Computed values

r2SCAN with HSE06 band edges gives gallium-site potassium (KGa) in GaAs (in the growth that favours it most) (remark: further charges may be stable) a formation energy (charge 0, Fermi level at VBM) of 3.82 eV, a formation energy (charge -1, Fermi level at VBM) of 4.36 eV and a formation energy (charge -2, Fermi level at VBM) of 5.14 eV.
r2SCAN with HSE06 band edges predicts that interstitial hydrogen (H_i) in BaGe2P2 (space group P42mc, no. 105) (in the growth that favours it most) has a defect formation energy at mid-gap of 1.35 eV.
r2SCAN meta-GGA gives the (100) face of half-Heusler HoPdBi (outermost layer half a plane of Pd, subsurface HoBi) an electron work function of 3.6 eV.
PBE0 gives the lithium-sulfur pair (Li_i–S_O) in monoclinic HfO2 (space group P21/c, no. 14) (remark: some electrons of S_O–Li_i(0) may be the host's own; some electrons of S_O–Li_i(-1) may be the host's own; a level of S_O–Li_i may be missing) a (0/1−) level relative to the valence band maximum of 5.66 eV.
r2SCAN meta-GGA gives the (100) face of Mn2Fe21B6 (space group Fm-3m, no. 225) (outermost layer half a plane of Mn, subsurface B) a site-projected magnetic moment of the outermost Mn atoms of 4.06 μ_B and a site-projected magnetic moment of the outermost Fe atoms of 2.92 μ_B.
r2SCAN meta-GGA predicts that the (110) face of CsCl-type MgPd (space group Pm-3m, no. 221) (outermost layer MgPd, subsurface MgPd) has a direction-averaged surface stress (tensile positive) of 1.5 N/m.
HSE06 hybrid DFT predicts that a substitutionally disordered alloy of InAlAs (In content 37.8%) (space group F-43m, no. 216) has a calculated Eg^SOC of 1.76 eV and a calculated bowing constant of the band gap of 0.53 eV.
r2SCAN+rVV10 predicts that the (110) face of HgZnSe2 (space group Pna21, no. 33) (outermost layer Se, subsurface Zn, from the bulk band edges) has a conduction band minimum below the vacuum level of 5.2 eV.